r2SCAN+SOC predicts that the tetragonal SrPbSe2 (110) surface (space group #123) (slab thickness = 12.3 Å) has a CBM depth below vacuum of 3.41 eV.

PET-OMat-S (machine-learned potential) gives monoclinic TaTiNbW4Cr (space group #8) a mixing energy relative to TaNb2W4Cr and TaTi2W4Cr in the R-3m structure of -5.792 meV per atom.

r²SCAN gives K2LiHgF6 (space group Fm-3m) a DOS within ~0.4 eV of E_F of 0.450 states/eV per atom.

HSE predicts that NaZn2AlSeS3 (space group Cm) (remark: doubtful) has a direction-averaged hole mass m_h (harmonic mean) of 1.037 m_0.

r²SCAN predicts that tetragonal Ag10FeCu5 (space group #107) (large pair separation) has a cell parameter a of 5.721 Å, a lattice parameter c of 29.80 Å and a closest separation of the Fe atom pair of 7.112 Å.

r2SCAN+D3(BJ)-ATM predicts that CdZnO2 (space group Pna21) has a calculated E_gap of 0.48 eV.

MACE-MPA-0 (machine-learned potential) gives tetragonal Y2ScCu3 (space group #123) a ΔE_f of -0.25 eV atom⁻¹.

vdW-DF3-opt2 predicts that a 2D sheet of monoclinic Pt3Se4Te2 (space group #8) (1 ML) (remark: doubtful) has an ionisation energy of 5.15 eV.

vdW-DF-cx gives the (110) surface of V4Mo5 (space group I4/mmm) (12.9 Å film) an E_vac − E_F of 4.40 eV.

rVV10 predicts that US2Cl2 (space group R-3m) (remark: doubtful) has a direction-averaged hole mass m_h (harmonic mean) of 2.601 m_0.

DD-PBE0 gives trigonal Sr3Al3SiGeNbO14 (space group #143) an onset of the high-absorption region (α ≥ 10/μm) of 6.823 eV, a power reflection coefficient at 589 nm of 6.777 %, an index of refraction n for 589 nm light of 1.704, an extinction coefficient at 589 nm of 0.000, an index of refraction n for 193 nm light of 1.997 and an extinction coefficient at 193 nm of 0.000.

r²SCAN gives the rhombohedral Au2AgCuIn (11-20) surface (space group #160) (slab thickness = 7.4 Å) (remark: doubtful) a DOS within ~0.2 eV of E_F of 0.339 states/eV per atom.